Crystal  Symmetry  System  Method  Remark  Computed widest gap near the Fermi level [eV]  Net spin moment of the cell [μB]  Largest spin moment on one atom [μB]
As1 Cd1 H1 K2  P21/m, no. 11  Ga(Cd), 1 in 8  DSH  doubtful: the k-mesh, or the interpolation on it, may be too coarse  1.631  1  0.045